| Compound | Method | Remark | Eb (energy released on pairing) for neutral defects [eV] |
|---|---|---|---|
| Zr on Mo's site beside O on S's site in free-standing monolayer 2H-MoS2 | hybrid DFT (HSE06) | not checked against measurements | 0.59 |